Calculated properties

formula; symmetry; case; functional; result
Ca₄Mg₃PbGe₄; P-43m, no. 215; -; SevenNet-l3i5 (machine-learned potential); formation energy per atom -0.46 eV per atom
KInSe₂; I-42d, no. 122; -; GGA-PBEsol; formation energy per atom -0.83 eV per atom
Ta; -; (110) film, about 14 Å thick, with Fe for the outermost Ta; GGA-PBEsol; WF 4.15 eV
WZrS3Te; -; sheet; GGA-PBEsol; "unit cell dimension a 3.389 Å; lattice constant b 5.963 Å; mean nearest-neighbour (NN) spacing 2.490 Å; vertical distance between the top and bottom atoms 3.535 Å; average distance from Te to its 3 nearest neighbors 2.798 Å"
calcite LuBO3; R-3c; Cl substituting for O, 5.56% Cl; GGA-PBEsol; net magnetic moment of the simulation cell (spin only) 1 μ_B
MgAu₂PbSn₂; R3m, no. 160; Cd_{Pb}, 1 out of 4; GGA-PBEsol; substitution energy -0.22 eV
BaBiO₂Cl(100) slab; Cmcm, no. 63; film 5.8 angstroms in thickness; r2SCAN meta-GGA; ionisation energy 6.45 eV
VWSi₄(110) slab; C2/m, no. 12; film 11.9 angstroms in thickness; GGA-PBE; "mean nearest-neighbour (NN) spacing 2.543 Å; slab thickness between the outermost nuclei 10.65 Å; shortest interatomic distance 2.482 Å"